First-principles data

Compound, Theory, ΔEv (first layer relative to the second layer) [eV], Calculated energy gap of the first layer [eV], Calculated energy gap of the second layer [eV]
LaScO₃/CaHfO₃ interface on KTaO₃(001), a dielectric-dependent hybrid + SOC, 0.507, 6.20, 6.70